Crystal, Space group, System, Method, Remark, Result
one additional O atom incorporated in an amorphous Ni50Zr50 matrix, -, "in one cell, at the highest saddle of the easiest endless path, with nearby atoms Ni 1.92, Zr 2.06, Zr 2.10, Zr 2.17 Å away", DFT-r2SCAN, "a learned potential made the glass; no mode is imaginary here, as the unstable one also moves the host", vibrational frequency of O in the fixed host (lowest of three modes) 225 cm⁻¹; vibrational frequency of O in the fixed host (middle of three modes) 375 cm⁻¹; vibrational frequency of O in the fixed host (highest of three modes) 523 cm⁻¹
"Ru(0001), with a quarter layer of O in hcp hollows (2×2)", -, "F atom (bonded to Ti; one of 2 alike) of intact adsorbed TiF4, coverage 0.99 per nm²", r2SCAN+rVV10, a bond of the surface opens, bond length F-Ti 1.79 Å; height above the adsorbate-free surface's top heavy atom 1.8 Å
TiSi2, "Fddd, #70", "scandium diffusing by the vacancy mechanism, on Ti's site, paired with a vacancy of Ti, axes a < b < c", DFT-r2SCAN, this method missed its lab check; an upper bound, activation energy of diffusion at a fixed vacancy concentration 3.83 eV
hydroxyl-covered α-Al2O3(0001) bearing 5.1 bridging and 5.1 terminal OH per nm², -, "surface O atom (bonded to 2 H and Al; donating an H bond to O; 0.3 Å below the adsorbate-free surface's top heavy atom) beside intact adsorbed pyridine, coverage 0.73 per nm²", HSE06 ΔSCF on r2SCAN+rVV10 geometries, a bond of the surface opens, "core-level O 1s binding energy (from the vacuum level of the adsorbate-free surface, calibrated to one measured line) 539.36 eV; core-level O 1s binding-energy shift (relative to the substrate's own line) 2.87 eV"
gas-phase oxidative addition Rh(C2H4)2(acac) + CH4 → RhH(C2H4)2(acac)(CH3), -, acac: acetylacetonate, transition-state theory with Eckart tunneling on PW6B95-D3(BJ)//ωB97X-D3(BJ), the same calculation in ωB97M-V missed its lab check on rates; may be far slower at low pressure, "log10 of the rate constant in cm³ molecule⁻¹ s⁻¹ (100 °C, high-pressure limit) -36.5; log10 of the rate constant in cm³ molecule⁻¹ s⁻¹ (200 °C, high-pressure limit) -31.5; log10 of the rate constant in cm³ molecule⁻¹ s⁻¹ (300 °C, high-pressure limit) -28.1; log10 of the rate constant in cm³ molecule⁻¹ s⁻¹ (400 °C, high-pressure limit) -25.7"
amorphous In-Ga-Zn oxide (In:Ga:Zn = 1:4:1), -, "O atom (bonded to 3 Ga and 1 Zn; 3.76 Å from the defect) at interstitial H (charge -1; as H on metal; nearest metals Zn at 1.8 Å, In at 1.9 Å, Ga at 2.9 Å, Zn at 2.9 Å and In at 3.1 Å)", HSE06 on r2SCAN geometries, such values missed their lab check; a learned potential made the glass; usually not the lowest form at this charge, quadrupole coupling C_Q of ¹⁷O 2.53 MHz
Hf0.5Zr0.5O2 (polar orthorhombic Pca2₁) doped with Lu on 6.25% of the cation sublattice and charge-balanced by vacancies on 1.56% of O sites, -, "clamped to the polar phase's (001) plane at 0% biaxial strain, in its own lowest orientation, one quasi-random Hf15Zr15Lu2O63 cell", r2SCAN+rVV10, not checked against measurements, shortest edge of the pseudocubic cell 5.051 Å; middle edge of the pseudocubic cell 5.086 Å; longest edge of the pseudocubic cell 5.255 Å
gaseous SbCl2(OtBu), -, name: (tert-butoxo)dichloroantimony, binary-encounter-Bethe (BEB) theory on Hartree-Fock orbitals with an ωB97M-V threshold, this method missed its lab check, peak total electron-impact ionization cross section 21.9 Å²
gas-phase protolysis Pt(CH3O)(MeCp)(CH3)2 + CH3OH → Pt(CH3O)2(MeCp)(CH3) + CH4, -, -, ωB97X-D3(BJ), -, reaction entropy at 298 K and 1 bar -34.9 J/(mol K); zero-point contribution to the reaction enthalpy -3.9 kJ/mol
Ni2Al3, P-3m1, "Bi migration by the vacancy mechanism, starting from Bi on Ni's site and a vacancy of Ni, whose lowest pair has Bi moved to Al's site, rich limits set by the pure elements or spontaneous vacancies, ignoring other compounds", PBEsol on r2SCAN geometries, the same calculation in r2SCAN missed its lab check; an upper bound; diffusion in real samples may be far faster, activation energy of diffusion with equilibrium vacancies (Ni-rich) 3.13 eV; activation energy of diffusion with equilibrium vacancies (Al-rich) 1.57 eV
clean InAs(110), -, "F atom (in F5W; bonded to W; F-W 1.89 Å) of the adsorbed product of the step WF6 → WF5* + F*, coverage 0.64 per nm²", HSE06 ΔSCF on r2SCAN+rVV10 geometries, "not checked against measurements; the product may have lower forms; less sure, as electrons probably drifted into a level that the hole pulls down", core-level F 1s binding-energy shift (relative to F bonded to W in gaseous WF6) -4.37 eV
a free-standing (101) film of 6 cation layers cut from tetragonal (P42/nmc) ZrO2, -, "indexed on a 3.6 × 3.6 × 5.2 Å cell, with 2 H2O taken up on each face, doped with 1 Al for Zr and 1 interstitial H per 45 Å² cell, dopants in the second cation layer", LDA on r2SCAN+rVV10 geometries, the same calculation in r2SCAN+rVV10 missed its lab check; the doped film is only metastable with the dopants in the middle, segregation energy from the film's middle (negative if favorable) -0.773 eV per Al